Within AM05, Ni<sub>6</sub>BSi<sub>2</sub> (P-62m, hexagonal) is found to have a density of states within about 0.2 eV of the Fermi level of 0.446 states/eV per atom.

PNbC<sub>2</sub> (P6<sub>3</sub>mc, hexagonal) was studied in PBE+D3(BJ), where its density of states within about 0.2 eV of the Fermi level equals 0.719 states/eV per atom.

ThRh<sub>2</sub>Si<sub>2</sub> (I4/mmm, tetragonal) (+2.4% equibiaxial strain in (100), other strain components zero) was studied in PBEsol, where its density of states within about 0.2 eV of the Fermi level equals 0.556 states/eV per atom, its energy relative to the unstrained cell equals 23.37 meV/atom and its mean in-plane stress, positive in tension equals 8.713 GPa.

Within LDA, rutile NbO<sub>2</sub> is found to have a density of states within about 0.2 eV of the Fermi level of 0.497 states/eV per atom.

Within PBEsol, TiCu<sub>3</sub>O<sub>4</sub> (P2/m, monoclinic) is found to have a density of states within about 0.2 eV of the Fermi level of 0.184 states/eV per atom, a spin polarisation near the Fermi level of -32.55 % and a largest spin moment on one atom of 0.498 μB.

Within PBEsol, D022 NbPd<sub>3</sub> (I4/mmm, tetragonal) is found to have a density of states within about 0.2 eV of the Fermi level of 0.463 states/eV per atom and a mean Fermi velocity of 4.582 10⁵ m/s.

Within PBEsol, TiZrC<sub>2</sub> (R-3m, rhombohedral) is found to have a density of states within about 0.2 eV of the Fermi level of 0.157 states/eV per atom and a mean Fermi velocity of 5.447 10⁵ m/s.

Within LDA, CoNiAl2 (P4/mmm) is found to have a density of states within about 0.2 eV of the Fermi level of 0.676 states/eV per atom, a mean Fermi velocity of 3.336 10⁵ m/s and a largest spin moment on one atom of 0.000 μB.

Within PBEsol, a 2D slab of TiMo<sub>2</sub>S<sub>6</sub> is found to have a density of states within about 0.2 eV of the Fermi level of 0.230 states/eV per atom.

Within LDA, Ta<sub>2</sub>NbCN<sub>2</sub> (Pm, monoclinic) is found to have a density of states within about 0.2 eV of the Fermi level of 0.227 states/eV per atom.

MnCo<sub>2</sub> (P-3m1, trigonal) was studied in PBE, where its density of states within about 0.2 eV of the Fermi level equals 1.636 states/eV per atom and its mean Fermi velocity equals 2.736 10⁵ m/s.

Within PBE+SOC, MoRh (R-3m, rhombohedral) is found to have a density of states within about 0.2 eV of the Fermi level of 0.904 states/eV per atom and a mean Fermi velocity of 5.887 10⁵ m/s.

LiCu<sub>2</sub> (I4/mmm, tetragonal) was studied in PW91, where its density of states within about 0.2 eV of the Fermi level equals 0.307 states/eV per atom.

A sheet of Ge2S2TeSe was studied in LDA, where its density of states within about 0.2 eV of the Fermi level equals 0.315 states/eV per atom.

Within PBEsol, KSn<sub>2</sub>BiF<sub>2</sub> (P-6m2, hexagonal) (under 2 GPa) is found to have a density of states within about 0.2 eV of the Fermi level of 0.363 states/eV per atom.

Hf<sub>2</sub>Ti<sub>2</sub>VN<sub>5</sub> (C2/m, monoclinic) ((001) in-plane biaxial strain of +1%) was studied in PBE, where its density of states within about 0.2 eV of the Fermi level equals 0.384 states/eV per atom.

Within PBE, Cu is found to have a density of states within about 0.2 eV of the Fermi level of 0.298 states/eV per atom, a mean Fermi velocity of 10.90 10⁵ m/s, a shear modulus (Hill average) of 47.84 GPa, a Young's modulus (Hill average) of 128.2 GPa, an elastic constant C11 of 167.0 GPa and an elastic constant C12 of 117.4 GPa. Experiment gives it a shear modulus of 48.3 GPa (293 K, 99.9% purity), a Young's modulus of 130 GPa (soft), a C11 of 168.4 GPa (fcc) and a C12 of 122.1 GPa (fcc).

Within revPBE, Ge<sub>2</sub>SbGaTe<sub>5</sub> (P3m1, trigonal) ((0001) in-plane biaxial strain of +0.75%) is found to have a density of states within about 0.2 eV of the Fermi level of 0.255 states/eV per atom.

Within PBEsol, TiNbCN (R3m, rhombohedral) is found to have a density of states within about 0.2 eV of the Fermi level of 0.352 states/eV per atom.

Within r²SCAN, Pt<sub>4</sub>GeSi (C2/m, monoclinic) (under 6 GPa) is found to have a density of states within about 0.2 eV of the Fermi level of 0.232 states/eV per atom.

In<sub>2</sub>NSb (P-4m2, tetragonal) was studied in RPBE (remark: doubtful), where its density of states within about 0.2 eV of the Fermi level equals 0.395 states/eV per atom.

Within RPBE, Mg<sub>2</sub>ZnPb<sub>2</sub> (P2/c, monoclinic) is found to have a density of states within about 0.2 eV of the Fermi level of 0.408 states/eV per atom.

Within r2SCAN+SOC, LaHg<sub>2</sub> (P6/mmm, hexagonal) (-3% equibiaxial strain in (0001), other strain components zero) is found to have a density of states within about 0.2 eV of the Fermi level of 0.713 states/eV per atom and a mean Fermi velocity of 4.815 10⁵ m/s.

La2Ni2In (P4/mbm) (+3% shear strain between [110] and [001]) was studied in PBEsol, where its density of states within about 0.2 eV of the Fermi level equals 0.662 states/eV per atom, its energy relative to the unstrained cell equals 2.504 meV/atom and its shear stress equals 1.236 GPa.

IrPdNi2Si2Ge2 (Pm) (+0.75% biaxial strain in the (001) plane) was studied in PBEsol, where its density of states within about 0.2 eV of the Fermi level equals 0.302 states/eV per atom, its energy relative to the unstrained cell equals 1.321 meV/atom and its mean in-plane stress, positive in tension equals 1.974 GPa.

TbYNi<sub>4</sub> (F-43m, cubic) ((001) in-plane biaxial strain of +2%) was studied in PBEsol, where its density of states within about 0.2 eV of the Fermi level equals 1.738 states/eV per atom, its spin polarisation near the Fermi level equals -72.23 %, its largest spin moment on one atom equals 5.778 μB, its energy relative to the unstrained cell equals 5.655 meV/atom and its mean in-plane stress, positive in tension equals 2.990 GPa.

Within PBEsol, LaB<sub>6</sub> (Pm-3m, cubic) (lattice parameters set to CaB<sub>6</sub> values) is found to have a density of states within about 0.2 eV of the Fermi level of 0.128 states/eV per atom.

rock-salt VN (Fm-3m) was studied in LDA, where its density of states within about 0.2 eV of the Fermi level equals 0.839 states/eV per atom and its mean Fermi velocity equals 4.359 10⁵ m/s.

Within SCAN, CoNi<sub>3</sub>Ge<sub>2</sub>Si<sub>2</sub> (P4mm, tetragonal) (uniaxial [001] strain of +1.6%) is found to have a density of states within about 0.2 eV of the Fermi level of 0.192 states/eV per atom.

Within PBEsol, ZrHfCN (Cm) (+3% biaxial strain in the (010) plane, other dimensions held) is found to have a density of states within about 0.2 eV of the Fermi level of 0.263 states/eV per atom.

Ni<sub>2</sub>NF (R3m, rhombohedral) was studied in PBEsol, where its density of states within about 0.2 eV of the Fermi level equals 0.815 states/eV per atom, its mean Fermi velocity equals 1.833 10⁵ m/s, its spin polarisation near the Fermi level equals -33.72 % and its largest spin moment on one atom equals 0.469 μB.

Au (Im-3m) was studied in PBEsol, where its density of states within about 0.2 eV of the Fermi level equals 0.282 states/eV per atom and its mean Fermi velocity equals 14.01 10⁵ m/s.